DFT results

NH₂/NH-terminated amorphous Si₃N₄ (4.3 NH₂/nm², 4.3 NH/nm²), reaction Mo(CO)6 → Mo(CO)5* + CO at a full inhibitor layer of hexafluoroacetylacetone (enol) (bound by Hhfac + NH2* → C5HO2F6* + NH3; 1.7 per nm²), 10 Pa gas pressure, 1.16 nm² cell
functional: transition-state theory on r2SCAN+rVV10
remark: not checked against measurements; its edge-sharing tetrahedra may be unusually reactive; one patch of a glass that a learned potential made; the slab has a lower form; with estimated vibrations
log10 of the net rate per site in s⁻¹, ignoring competing reactions (150 °C): -19.2
log10 of the net rate per site in s⁻¹, ignoring competing reactions (250 °C): -15.6
log10 of the net rate per site in s⁻¹, ignoring competing reactions (350 °C): -13.1

bare TiN(100), reaction Mo(PhEt)2 → C16H19Mo* + H* (by C-H scission, on the surface's metal atoms; Mo(PhEt)2 = bis(ethylbenzene)molybdenum) at a full inhibitor layer of butanal (bound by butanal → C4H7O* + ½ H2; 5.6 per nm²), less one molecule per cell,, 1.78 nm² cell, gas at 10 Pa
functional: transition-state theory on optB88-vdW//r2SCAN+rVV10
remark: not checked against measurements; from a constrained structure, not a true saddle; the final products' energy is unknown; with estimated vibrations
log10 of the net rate per site in s⁻¹, ignoring competing reactions (150 °C): -17.1
log10 of the net rate per site in s⁻¹, ignoring competing reactions (250 °C): -14.2
log10 of the net rate per site in s⁻¹, ignoring competing reactions (350 °C): -12.2

bare ruthenium(0001), reaction [C2H3O2]* + AlMe3 → Me* + [C2H3O2]AlMe2* (AlMe3 = trimethylaluminium) at a full inhibitor layer of acetic acid (bound by AcOH → C2H3O2* + ½ H2; 7.6 per nm²), less one molecule per cell,, 10 Pa gas pressure, 1.57 nm² cell
functional: transition-state theory on rev-vdW-DF2//r2SCAN+rVV10
remark: not checked against measurements; a higher saddle may lie on the way; an unconfirmed saddle; with estimated vibrations
log10 of the net rate per site in s⁻¹, ignoring competing reactions (150 °C): -4.2
log10 of the net rate per site in s⁻¹, ignoring competing reactions (250 °C): -3.6
log10 of the net rate per site in s⁻¹, ignoring competing reactions (350 °C): -3.2

bare tungsten(110), reaction [CH3O3S]* + HfCl4 → Cl* + [CH3O3S]HfCl3* at a full inhibitor layer of methanesulfonic acid (bound by MeSO3H → CH3SO3* + ½ H2; 6.1 per nm²), less one molecule per cell,, 10 Pa gas pressure, 1.48 nm² cell
functional: transition-state theory on r2SCAN+rVV10
remark: not checked against measurements; an unconfirmed saddle; the product can fall back, so it assumes a further step that takes 1 s; with estimated vibrations
log10 of the net rate per site in s⁻¹, ignoring competing reactions (150 °C): -8.1
log10 of the net rate per site in s⁻¹, ignoring competing reactions (250 °C): -8.8
log10 of the net rate per site in s⁻¹, ignoring competing reactions (350 °C): -9.6

2×1-reconstructed Si(100) with both atoms of each dimer terminated by one H apiece, reaction Si-H* + SiHCl3 → Si-Cl* + SiH2Cl2, 10 Pa gas pressure, 1.18 nm² cell
functional: transition-state theory on optB88-vdW//r2SCAN+rVV10
remark: r2SCAN+rVV10 missed its lab check on sticking probabilities
log10 of the net rate per site in s⁻¹, ignoring competing reactions (150 °C): -13.1
log10 of the net rate per site in s⁻¹, ignoring competing reactions (250 °C): -10.5
log10 of the net rate per site in s⁻¹, ignoring competing reactions (350 °C): -8.7
log10 of the net rate per site in s⁻¹, ignoring competing reactions (450 °C): -7.4

bare copper(111), reaction Hf(OiPr)4 → Hf(OiPr)3* + OiPr* (Hf(OiPr)4 = tetraisopropoxohafnium) at a full inhibitor layer of acetylacetone (enol) (bound by Hacac → C5H7O2* + ½ H2; 2.7 per nm²), less one molecule per cell,, 10 Pa gas pressure, 1.48 nm² cell
functional: transition-state theory on rev-vdW-DF2//r2SCAN+rVV10
remark: not checked against measurements; a product has no bond to the surface, and might desorb; from a constrained structure, not a true saddle; the inhibitors move aside, over an unknown barrier; the product can fall back, so it assumes a further step that takes 1 s; with estimated vibrations
log10 of the net rate per site in s⁻¹, ignoring competing reactions (150 °C): -6.5
log10 of the net rate per site in s⁻¹, ignoring competing reactions (250 °C): -6.1
log10 of the net rate per site in s⁻¹, ignoring competing reactions (350 °C): -5.8

bare molybdenum(110), reaction MoO2Br2 → MoOBr2* + O*, 10 Pa gas pressure, 1.12 nm² cell
functional: transition-state theory on optB88-vdW//r2SCAN+rVV10
remark: r2SCAN+rVV10 missed its lab check on sticking probabilities; a higher saddle may lie on the way; a structure isn't fully relaxed; an unconfirmed saddle; other bonds change too; the adsorbed molecule has a nearly broken bond; the product can fall back, so it assumes a further step that takes 1 s; with estimated vibrations
log10 of the net rate per site in s⁻¹, ignoring competing reactions (150 °C): 3.7
log10 of the net rate per site in s⁻¹, ignoring competing reactions (250 °C): 3.1
log10 of the net rate per site in s⁻¹, ignoring competing reactions (350 °C): 2.6
log10 of the net rate per site in s⁻¹, ignoring competing reactions (450 °C): 2.2

amorphous SiO₂ surface with an OH density of 4.1 nm⁻², reaction O-H* + AlMe2(OiPr) → O-AlMe(OiPr)* + CH4 (AlMe2(OiPr) = isopropoxodimethylaluminium) at a full inhibitor layer of acetic acid (bound by AcOH + OH* → C2H3O2* + H2O; 3.4 per nm²), 10 Pa gas pressure, 1.45 nm² cell
functional: transition-state theory on r2SCAN+rVV10
remark: not checked against measurements; an unconfirmed saddle; one patch of a glass that a learned potential made; the separated products may be too high; the slab has a lower form; with estimated vibrations
log10 of the net rate per site in s⁻¹, ignoring competing reactions (150 °C): 0.5
log10 of the net rate per site in s⁻¹, ignoring competing reactions (250 °C): 0.2
log10 of the net rate per site in s⁻¹, ignoring competing reactions (350 °C): -0.2

amorphous HfO₂ surface with an OH density of 6.7 nm⁻², reaction O-[C3H9Si]* + Hf(MeCp)2Me(OMe) → O-Hf(MeCp)2(OMe)* + [C3H9Si]Me (Hf(MeCp)2Me(OMe) = methoxo(methyl)bis(methylcyclopentadienyl)hafnium) at a full inhibitor layer of (dimethylamino)trimethylsilane (bound by SiMe3(NMe2) + H* → SiC3H9* + C2H7N; 2.5 per nm²), less one molecule per cell,, 10 Pa gas pressure, 1.19 nm² cell
functional: transition-state theory on HSE06-D3(BJ)//r2SCAN+rVV10
remark: not checked against measurements; an unconfirmed saddle; one patch of a glass that a learned potential made; with estimated vibrations
log10 of the net rate per site in s⁻¹, ignoring competing reactions (150 °C): -28.5
log10 of the net rate per site in s⁻¹, ignoring competing reactions (250 °C): -23.6
log10 of the net rate per site in s⁻¹, ignoring competing reactions (350 °C): -20.6

amorphous Al2O3 with 7.2 OH per nm², reaction O-[C3H9Si]* + HfCl4 → O-HfCl3* + [C3H9Si]Cl at a full inhibitor layer of (dimethylamino)trimethylsilane (bound by SiMe3(NMe2) + H* → SiC3H9* + C2H7N; 2.7 per nm²), 1.11 nm² cell, gas at 10 Pa
functional: transition-state theory on rev-vdW-DF2//r2SCAN+rVV10
remark: not checked against measurements; one patch of a glass that a learned potential made; the slab has a lower form; with estimated vibrations
log10 of the net rate per site in s⁻¹, ignoring competing reactions (150 °C): -9.1
log10 of the net rate per site in s⁻¹, ignoring competing reactions (250 °C): -7.7
log10 of the net rate per site in s⁻¹, ignoring competing reactions (350 °C): -6.7

amorphous Ta₂O₅ surface with an OH density of 4.7 nm⁻², reaction RuCp2 → Ru(C5H5)* + C5H5* (RuCp2 = bis(cyclopentadienyl)ruthenium), 10 Pa gas pressure, 1.27 nm² cell
functional: transition-state theory on r2SCAN+rVV10
remark: this method missed its lab check on sticking probabilities; one patch of a glass that a learned potential made; the product can fall back, so it assumes a further step that takes 1 s; the saddle may be that of another motion; the slab has a lower form; with estimated vibrations
log10 of the net rate per site in s⁻¹, ignoring competing reactions (150 °C): -25.2
log10 of the net rate per site in s⁻¹, ignoring competing reactions (250 °C): -22.9
log10 of the net rate per site in s⁻¹, ignoring competing reactions (350 °C): -21.4
log10 of the net rate per site in s⁻¹, ignoring competing reactions (450 °C): -20.3

W native oxide, modeled as a-WO₃ with 4.1 OH/nm², reaction RuCp2 → Ru(C5H5)* + C5H5* (RuCp2 = bis(cyclopentadienyl)ruthenium), 10 Pa gas pressure, 1.46 nm² cell
functional: transition-state theory on HSE06-D3(BJ)//r2SCAN+rVV10
remark: r2SCAN+rVV10 missed its lab check on sticking probabilities; an upper limit; from a constrained structure, not a true saddle; one patch of a glass that a learned potential made; the product can fall back, so it assumes a further step that takes 1 s; with estimated vibrations
log10 of the net rate per site in s⁻¹, ignoring competing reactions (150 °C): -36.4
log10 of the net rate per site in s⁻¹, ignoring competing reactions (250 °C): -31.9
log10 of the net rate per site in s⁻¹, ignoring competing reactions (350 °C): -28.9
log10 of the net rate per site in s⁻¹, ignoring competing reactions (450 °C): -26.7